r2SCAN gives an O atom (bonded to 2 In and 2 Zn; 3.29 Å from the defect) at an O vacancy with one H 2.6 Å away (charge -1; as H on metal; the missing O was bonded to 2 In and 2 Zn; the metals nearest to the vacant site are Zn at 1.6 Å, In at 1.9 Å, In at 2.1 Å, Zn at 2.5 Å and Zn at 3.5 Å) in amorphous In-Ga-Zn oxide (In:Ga:Zn = 2:1:1) (remark: such values missed their lab check; a learned potential made the glass; metals trap two of the electrons, and in HSE06 such forms are almost never as stable as charge +1) a quadrupole coupling C_Q of ¹⁷O of 1.39 MHz and a field-gradient asymmetry η of 0.76. r2SCAN gives a Zn atom (bonded to 4 O; 2.92 Å from the defect) at interstitial H (charge +1; as a hydroxyl; nearest metals Zn at 2.3 Å, Zn at 2.3 Å, Zn at 2.6 Å, Zn at 2.6 Å and Zn at 2.7 Å) in amorphous ternary oxide containing indium and zinc in a mole ratio of 1 to 5 (remark: not checked against measurements; a learned potential made the glass; without the cell's charged background, about 0.2 eV higher per unit of positive charge; with the core hole its sign may differ) an initial-state Zn 1s binding-energy shift (relative to its element's mean in the defect-free film) of 0.66 eV and an initial-state Zn 1s binding-energy shift (relative to the same atom without the defect) of 0.10 eV. r2SCAN predicts that platinum at an interstitial site in hexagonal La₂O₃ (at the global minimum of its migration energy profile) (remark: a rival form or path lies close; not checked against measurements) has a lowest principal value of the elastic dipole (positive if it expands the crystal) (charge 0) of 12.3 eV, a middle principal value of the elastic dipole (positive if it expands the crystal) (charge 0) of 15.8 eV and a highest principal value of the elastic dipole (positive if it expands the crystal) (charge 0) of 29.2 eV. r2SCAN+rVV10 predicts that the etch step (*Si)SiF3 + Cl(g) → *Si• + SiClF3(g) (Cl• breaking the last Si-Si back bond; once the site has reacted with 2 F2) on F-terminated Si(100)-(2×1), one F per dimer atom (1.18 nm² supercell) (remark: this method missed its lab check on barriers; a barrierless path may exist; its electronic state is in doubt; semilocal DFT tends to lower or remove radicals' barriers) has a reverse barrier (from the adsorbed products) of 2.82 eV and an overall barrier (largest rise from any state to a later one, desorption included) of 0.50 eV. r2SCAN-D4//ωB97X-D3(BJ) gives the protolytic elimination of HF from WOF₄ + CH₃CH₂OH to form WO(CH₃CH₂O)F₃ in the gas phase (remark: the same calculation in ωB97M-V missed its lab check on transition metals' reaction enthalpies) a reaction enthalpy at 298 K of 0.8 kJ/mol. ωB97M-V//r2SCAN+rVV10 gives the etch step SF4(g) → 2 F (each on 1 Hf) + SF2 (on 1 O), with the surface's O-Hf formed, and Hf-O and Hf-O parted (SF4 breaking its S-F bond) on pristine amorphous HfO₂ surface (1.19 nm² supercell) (remark: not checked against measurements; one patch of a glass that a learned potential made) a reaction energy (from the separated reactants to the product) of -3.65 eV. HSE06 predicts that fluorine at an interstitial site complexed with substitutional iron on the gallium site in GaN (N↑ − N↓ equivalent to 4 μB at q = 0 and 5 μB at q = -1) (remark: the same atoms are lower as another defect; such values missed their lab check) has an emission width at 0 K (electron capture at charge 0) of 0.51 eV. HSE06-D3(BJ)//r2SCAN+rVV10 with a ωB97M-V cluster correction predicts that the etch step (*O)2SiF2 + HF(g) → (*O)SiF3 + *OH (HF breaking the Si-O back bond; once the site has reacted with 1 HF) on amorphous SiO2 with 4.1 F per nm² (at the Si that starts bonded to F at 1.56, F at 1.57, O at 1.60 and O at 1.60 Å, whose 1.60 Å bond breaks, 1.45 nm² cell) (remark: not checked against measurements; one patch of a glass that a learned potential made; one site of one small amorphous model; the surface is metastable, as it has a lower form) has an adsorption energy before reaction (negative if bound) of -0.34 eV and a reaction energy (from the separated reactants to the product) of -0.38 eV.